Simulation summary

According to PBE0@PBE, a 2D sheet of ordered In0.5Ga0.5Se0.5Te0.5 (+2.4% biaxial strain in its plane) has a computed energy gap of 1.88 eV.

According to DFT (PBEsol), HfN (space group P-6m2) has a DOS near EF (about ±0.2 eV) of 0.745 states/eV per atom, an avg. Fermi velocity vF of 3.504 10⁵ m/s and an energy per atom referenced to the P63/mmc structure of 379.0 meV per atom.

At the HSE06 hybrid DFT level, ordered PbS0.6Te0.4 (space group I-4m2) shows a computed lowest direct bandgap of 1.099 eV.

According to MACE-MPA-0 (machine-learned potential), HfZrTi2O8 (space group C2/m) has a ΔEf of -3.35 eV per atom.